Calculated properties

| Compound | Symmetry | Theory | Remark | Formation energy referenced to the P-1 phases of CaTi2O5 and CaPb2O5 [meV per atom] |
|---|---|---|---|---|
| Ca2Ti3PbO10 | P-1 | LDA+U | doubtful: it includes the strain energy of another functional's geometry | 32.06 |